With effective-mass theory with HSE06 parameters and dopant level, we obtain for GaAs containing 2.2×10¹³ Ge atoms/cm³ and strained by +0.6% (remark: the next with an even envelope) an energy splitting to the next level of 20.1 meV.

With VASP (r2SCAN), we obtain for Mg-doped GaP (1.2×10¹⁶ cm⁻³) under +0.45% strain (remark: the next with an even envelope) an energy splitting to the next level of 26.0 meV.